DFT results

compound & symmetry & functional & remark & mixing enthalpy with respect to C2/m Hf2TiS2Se4 and C2/m Zr2TiS2Se4 [meV per atom] \\
\hline
HfS4Se8Ti2Zr3 & P1 & HSE06+D3(BJ) & doubtful: it includes the strain energy of another functional's geometry & 0.127 \\